[PBEsol ΔSCF on r²SCAN+rVV10 geometries] p(2×1)-O/Mo(110) (0.5 ML, threefold hollow), surface Mo atom (bonded to 2 O and 10 Mo, and to C of the adsorbate; 1.1 Å below the adsorbate-free surface's top heavy atom; one of 2 alike) beside intact adsorbed tricarbonyl(2,3-dimethylbutadiene)ruthenium, coverage 0.89 per nm² (remark: its lab check passed, but had no case like this; at best metastable, as a reacted form is lower): core-level Mo 3d5/2 binding energy (from the Fermi level, calibrated to one measured line) = 228.13 eV, core-level Mo 3d5/2 binding-energy shift (relative to the substrate's own line) = 0.23 eV